Calculated properties

## Cd₃In(101̄0) slab in R3̄m, 3.9 Å thick film
GGA-PBE results
specific surface energy: 0.41 J/m^2